interstitial H near the interface of SiO2 on the polar faces of Al0.25Ga0.75N, 4.8 Å into the Al0.25Ga0.75N from interface 2, the N face, (000-1), of Al0.25Ga0.75N against SiO2, bonded to 1 N at charge +1, bonded to 3 Al at charge -1 / HSE06 (remark: one site in one model; one charge is only metastable; this method missed its lab check; includes rebonding) / vertical level above valence band of Al0.25Ga0.75N (charge 0 to +1) 0.12 eV / relaxation energy after the vertical transition (charge 0 to +1) 3.66 eV / mass-weighted displacement ΔQ between the charge states (+1/0) 6.3 amu^½ Å